GaY<sub>3</sub>O<sub>6</sub> (space group Cmc2<sub>1</sub>), at 12 GPa; PBEsol; lowest Γ-point phonon frequency excluding acoustic modes (imaginary reported as negative) 94.08 cm⁻¹